Formula  Space group  System  Theory  Remark  Result
V at the coincidence interface of Cu(111) with N-terminated WC-type TaN(0001)  -  substituting on the most open Cu site, one solute atom per 0.66 nm², matched at 4:3 surface cells, rotated by 30°, TaN strained by -0.6% and -0.6%  DFT-r2SCAN  not checked against measurements; an idealized interface, with no sites tried inside the TaN; the two sides sheared, so it depends on the coverage  E_seg vs. substitutional solute in bulk Cu (E_seg < 0: segregation favored) 0.01 eV
amorphous ternary oxide containing indium and gallium in a mole ratio of 1 to 2  -  O atom (bonded to 1 In and 2 Ga; 2.81 Å from the defect) at interstitial H (charge -1; as a hydroxyl; nearest metals In at 2.5 Å, In at 2.5 Å, Ga at 2.5 Å, Ga at 2.6 Å and In at 2.6 Å)  HSE06 on r²SCAN geometries  such values missed their lab check; a learned potential made the glass; metals trap two of the electrons, and in HSE06 such forms are almost never as stable as charge +1  ¹⁷O C_Q 4.80 MHz
Ti2AlC  P63/mmc  N trapped at a vacancy of Ti, N next to 2 Al and 2 Ti, one Al atom moved from its own site to a site of Ti, including the vacancy's formation, N taken from NH3 with release of H2, removed Ti referred to the pure element  PBEsol on rescaled r²SCAN geometries  not checked against measurements  solution energy without ZPE correction 4.17 eV; impurity solution energy after r2SCAN zero-point correction 3.74 eV
polar orthorhombic (Pca21) Hf0.5Zr0.5O2 with Sc on 12.5% of the cation sites and compensating vacancies on 3.12% of the O sites  -  film orientation (111), biaxial strain 0%, one Hf14Zr14Sc4O62 SQS, switching path: uniform, via Pbcm, oxygen through the cation planes  DFT (LDA)  not checked against measurements  transition-state energy for polarization switching, relative to the initial polar state 180.6 meV per formula unit; ΔE(reversed − initial), same dopant site occupancy 17.6 meV per formula unit; spontaneous polarization P_s (half the switched charge along c) 75.6 μC/cm2
(001) surface of monoclinic ZrO2, hydroxylated with 7.5 bridging OH per nm²  -  reaction O-H* + O-Zr(C5H5)(NMe2)2* → (O)2Zr(C5H5)(NMe2)* + HNMe2 (later ligand exchange; following O-H* + ZrCp(NMe2)3 → O-Zr(C5H5)(NMe2)2* + HNMe2; the grafted Zr is bonded to two O and one OH of the surface), slab area 1.07 nm² per cell  r²SCAN+rVV10  not checked against measurements  E(separated products) − E(initial state) 0.26 eV; reaction energy to the separated products, at the best site found 0.15 eV; energy change to the adsorbed products, before desorption -1.12 eV; desorption energy E_des of the gaseous product 1.38 eV
monoclinic hafnium oxide  -  Ba_Hf–Cu_i pair, charge -3, atom: Ba with 7 O at 2.39 to 2.63 Å and 1 Cu at 2.97 Å, part of the defect  DFT-r2SCAN  -  net Bader charge on Ba in the ground state 1.54 e
adsorbed HCOOH on fluorinated bixbyite-phase In2O3(111) with a bridging F density of 3.4 nm⁻²  -  coverage 0.56 per nm², reacted: split into CHO2 (on In) and H (on O), 1 O-H bond opened  HSE06-D3//r²SCAN+rVV10  not checked against measurements; other products may be lower  reaction energy for chemisorption from the gas, with reaction at the surface (negative = exothermic) -1.85 eV
4H-SiC(0001), with one H on each top Si atom  -  reaction Si-H* + InMe3 → Si-InMe2* + CH4 (ligand exchange on a hydrogen-ended surface), slab area 0.98 nm² per cell  transition-state theory on HSE06-D3(BJ)//r²SCAN+rVV10 with a CCSD(T) cluster correction  not checked against measurements; on the hexagonally stacked one of this polytype's two terraces  log_10 k(300 °C) for barrier crossing by the adsorbed reactant (k in s⁻¹) -4.6; log_10 k(400 °C) for barrier crossing by the adsorbed reactant (k in s⁻¹) -2.1
β-Si3N4(0001) with surface densities of 6.0 NH2/nm² and 6.0 NH/nm²  -  etch step (*N)2SiF2 + HBr(g) → (*N)SiBrF2 + *NH (HBr breaking the Si-N back bond; once the site has reacted with 1 HF; the site also has a dative bond to *NH2), 1.50 nm^2 surface supercell  RPBE//r²SCAN+rVV10  not checked against measurements; other bonds change too  minimum ΔE_rxn over the sites sampled (separated reactants → product) -0.76 eV
Si2Cl6 adsorbed on Co/Si-terminated CoSi(100) precovered with 1.9 (EtCp) per nm²  -  1.56 nm² cell  r²SCAN+rVV10//rev-vdW-DF2  the same calculation in rev-vdW-DF2 missed its lab check on clean surfaces; an adsorbed state may be short-lived; the slab's lower magnetic state isn't used; the clean surface's cell may differ in width  change in E_ads with respect to the pristine surface (positive = less strongly bound) 0.38 eV
Si(111) with each topmost Si atom capped by a single OH group  -  band of the torsion of OH bonded to Si (2 modes per cell) at the reacting site before the step O-H* + SiMe3(NMe2) → O-SiMe3* + HNMe2, supercell cross-section 1.2 nm²  rev-vdW-DF2  not checked against measurements; an idealized termination; less sure, as it couples to atoms that were held  integrated IR absorption intensity per cell, polarised along the surface normal 0.1 km/mol
S monomer on Ru(10-10)  -  -  r²SCAN+rVV10  this method missed its lab check on barriers; the program warned about an electronic state; the slab's magnetism may be an artefact  hopping diffusion barrier along the second easiest direction 0.776 eV